First-principles data

DFT-r2SCAN gives Ga_Zr at the (0001) I2 stacking fault in Zr in No. 194 (remark: this method missed its lab check) a change in the fault energy per 1% of sites (estimated for a dilute random solution) of -16.0 mJ/m².